Simulation summary

We ran G0W0 with the Bethe-Salpeter equation (from r2SCAN) on Ca5Si2N6 in C2/c and found that its lowest zero-momentum exciton energy E_X (G0W0/BSE) is 3.61 eV and its calculated exciton binding energy included in the optical gap is 0.36 eV.
When Ruddlesden-Popper Ba2SnO4 in I4/mmm is calculated with G0W0 with the Bethe-Salpeter equation (from r2SCAN), the lowest zero-momentum exciton energy E_X (G0W0/BSE) is 4.80 eV and the calculated exciton binding energy included in the optical gap is 0.38 eV.
When KGe3AsP2 in Pmc21, #26 is calculated with G0W0 with the Wannier-Mott model (from r2SCAN) (remark: with the binding by the Wannier-Mott model), the lowest zero-momentum exciton energy E_X (G0W0/BSE) is 2.10 eV.
When AlY3O6 in Cmc21, #36 is calculated with G0W0 with the Bethe-Salpeter equation (from r2SCAN), the lowest zero-momentum exciton energy E_X (G0W0/BSE) is 6.21 eV and the calculated exciton binding energy included in the optical gap is 0.67 eV.